DFT results

Task: estimate the DD-RSH-CAM result for Al$_{3}$BN$_{4}$ (P$\bar{4}$3m, #215) ((110) biaxial strain, ε = +1%).
Answer: theoretical lowest direct band-gap energy E$_{dir}$ 5.419 eV

Q: What does HSE03 give for AsKLi$_{6}$O$_{6}$ (R$\bar{3}$m, #166)?
A: The theoretical lowest direct band-gap energy E$_{dir}$ is 4.548 eV.

Q: What does LC-ωPBE give for BiCu$_{2}$LaO$_{2}$S$_{2}$ (P4mm, #99)?
A: The theoretical lowest direct band-gap energy E$_{dir}$ is 6.123 eV.

Task: estimate the PBEsol+D3(BJ) result for AgLiHgSiS4 (I-4) (on the lattice of AgLiHgSiSe4).
Answer: theoretical lowest direct band-gap energy E$_{dir}$ 1.136 eV

Q: What does HSE06 give for LaO$_{6}$SbSr$_{2}$ (C2/m, #12)?
A: The theoretical lowest direct band-gap energy E$_{dir}$ is 5.706 eV and the orientationally averaged effective hole mass (harmonic average) is 1.405 m₀.

Task: estimate the HSE06 result for Mg$_{2}$PbSeTe$_{2}$ (Cm, #8).
Answer: theoretical lowest direct band-gap energy E$_{dir}$ 2.539 eV

Q: What does HSE06 give for MgS$_{4}$Se$_{2}$Zn$_{5}$ (P3m1, #156)?
A: The theoretical lowest direct band-gap energy E$_{dir}$ is 2.782 eV.

Task: estimate the r²SCAN result for AgCuS$_{6}$Sc$_{2}$Sn$_{2}$ (Cm, #8) (uniaxially strained by +2% along [100], zero transverse strain).
Answer: theoretical lowest direct band-gap energy E$_{dir}$ 1.597 eV

Task: estimate the r²SCAN result for yttrium lutetium tungsten oxide (YLu$_{5}$WO$_{12}$) (P1, #1).
Answer: theoretical lowest direct band-gap energy E$_{dir}$ 3.182 eV

Q: What does HSEsol give for CsRbAu2I2F4 (Cm)?
A: The theoretical lowest direct band-gap energy E$_{dir}$ is 1.714 eV.

Task: estimate the HSE06 result for CsRb3Br8 (Cm).
Answer: theoretical lowest direct band-gap energy E$_{dir}$ 2.605 eV

Task: estimate the GGA-PBEsol result for BCaN$_{3}$Sr$_{2}$ (P4/mmm, #123).
Answer: theoretical lowest direct band-gap energy E$_{dir}$ 0.855 eV

Q: What does HSE06 give for Cd$_{3}$GeI$_{8}$ (R$\bar{3}$m, #166) ((0001) biaxial strain, ε = +1%)?
A: The theoretical lowest direct band-gap energy E$_{dir}$ is 3.147 eV.

Task: estimate the HSE06+D3(BJ) result for AlSe (R-3m) (on the lattice of AlTe).
Answer: theoretical lowest direct band-gap energy E$_{dir}$ 1.412 eV

Task: estimate the HSE06 result for Zn5Se3STe (Cm) (-1% biaxial strain in the (001) plane).
Answer: theoretical lowest direct band-gap energy E$_{dir}$ 1.970 eV

Q: What does HSE06 give for lead silver sulfide (PbAg$_{2}$S$_{2}$) (P$\bar{3}$m1, #164)?
A: The theoretical lowest direct band-gap energy E$_{dir}$ is 1.067 eV.